Simulation summary

optB88-vdW//rev-vdW-DF2 gives RuCl on Ru/Si-terminated CsCl-type RuSi(110) precovered with 14.4 Si atoms per square nanometre (supercell area of 0.97 nm²) (remark: the same calculation in rev-vdW-DF2 missed its lab check on clean surfaces; an adsorbed state may be short-lived) a formation energy (against Ru(s), HCl(g) and H2(g)) of -1.37 eV and a change in adsorption energy from the clean surface (positive if weaker) of -1.52 eV.
RPBE//r²SCAN+rVV10 predicts that the reaction ZrCl4 → ZrCl3* + Cl* (dissociative adsorption) on amorphous InGaZnO$_{4}$ with no terminating surface groups (cell area 1.16 nm²) (remark: not checked against measurements; one patch of a glass that a learned potential made) has an adsorption energy before reaction (negative if bound) of -1.52 eV, a reaction energy (from the separated reactants to the product) of -1.11 eV and a reaction energy (from the separated reactants to the product, at the best site found) of -2.05 eV.
RPBE predicts that Cl at the asymmetric 52.2° grain boundary (3 -4 0)/(2 -11 10) (Σ75) in CsCl-type RuAl (lowest arrangement found, 3.0 solute atoms per nm²) (remark: not checked against measurements; the solute changed the boundary's structure; counted from an added atom in the bulk, though it's lower there on a host's site; a lower structure may exist) has a segregation energy from an interstitial site in bulk RuAl (negative if bound) (mean per solute atom) of -4.52 eV.
r²SCAN+rVV10 predicts that NH$_{2}$ on C-type (bixbyite) Y$_{2}$O$_{3}$(111) after fluorination to 9.3 F per square nanometre (not dissociated, surface concentration 0.52E14 cm-2) (remark: one of several forms of this termination) has a deformation energy of the surface of 0.08 eV, a deformation energy of the adsorbate of 0.02 eV, an interaction energy of the deformed adsorbate and surface of -0.93 eV, a nonlocal dispersion term of the adsorption energy of -0.10 eV, a zero-point energy change on adsorption of 0.09 eV and a highest harmonic wavenumber of the adsorbate of 3525 cm-1.
PBEsol on r²SCAN geometries gives an interstitial Fe atom ($\mathrm{Fe_{i}}$) in VN in #187 (remark: not checked against measurements) a solution energy (against bulk Fe) of 7.50 eV.
DD-r²SCAN gives a vacancy of Ga next to interstitial H in β-Ga2O3 in C2/m (on the Ga site with 4 O neighbours at a mean 1.84 Å, net spin 2 μB at charge +2 and 1 μB at charge +1) (remark: the same atoms are lower as another defect) a transition level above valence band (+2/+1) of 1.81 eV and a transition level below conduction band (+2/+1) of 3.73 eV.
rev-vdW-DF2 predicts that the band of the C-H stretch of CH2 bonded to C and N (mixed with the antisymmetric C-H stretch of CH2 bonded to two C; the highest in wavenumber of 3 such; one mode per cell) at the reacting site after the step O-H* + SiMe3(NC4H8) → O-SiMe2(NC4H8)* + CH4 on alpha-cristobalite SiO$_{2}$ (101) surface carrying 4.9 × 10¹⁴ single silanols/cm² (1.6 nm² surface cell) (remark: the product may have lower forms) has a mean length of the stretching bonds of 1.099 Å.
RPBE//rev-vdW-DF2 predicts that the reaction Rh(Me-amd)(CO)2* → Rh(Me-amd)(CO)* + CO* on Rh(111) precovered with 5.1 C2H5 per nm² (1.57 nm² cell, Me-amd: N,N'-dimethylacetamidinate) (remark: a ligand is bound by another atom than usual; the reactant is unbound in this method, so this means little) has an activation barrier from the adsorbed reactant of 0.03 eV.
r²SCAN predicts that an interstitial C atom ($\mathrm{C_{i}}$) in rhombohedral LaAlO$_{3}$ (ground-state configuration along the migration path) (remark: rough, as the host's stress is far from linear; a rival form or path lies close; not checked against measurements) has a relaxation volume (charge -2, Fermi level at the valence band top) of 19.0 Å³ and a relaxation volume (charge -2, Fermi level at the conduction band bottom) of 20.9 Å³.
rev-vdW-DF2 gives an ordered monolayer of the sulfonic acid C12H26O3S (R-SO3H → RSO3* + H*, R = dodecyl, H* on a surface anion) on uncovered (110) surface of SnO$_{2}$ with the rutile structure (Γ = 4.66 molecules nm⁻², 2/cell) (remark: this kind of calculation missed its lab check; sensitive to the slab's thickness; such tilts were far too large; not every molecule is bonded to the surface) a mean tilt of the tails from the surface normal of 36 degrees.
rev-vdW-DF2 predicts that an ordered monolayer of the thiol C7H8S (R-SH → RS* + ½ H2, R = benzyl) on clean Ta(110) (Γ = 5.21 molecules nm⁻², 2/cell) (remark: this kind of calculation missed its lab check; such changes were mostly too negative) has a change in work function on coating of -2.13 eV.
r²SCAN predicts that CdS in #216 (under (111)[11$\bar{2}$] shear, all other stress components relaxed) has a strain energy (at 21% shear strain) of 30.8 meV/atom, a strain energy (at 24.5% shear strain) of 39.9 meV/atom, a strain energy (at 28% shear strain) of 49.6 meV/atom, a strain energy (at 31.5% shear strain) of 60.1 meV/atom, a strain energy (at 35% shear strain) of 71.0 meV/atom and a strain energy (at 38.5% shear strain) of 82.4 meV/atom.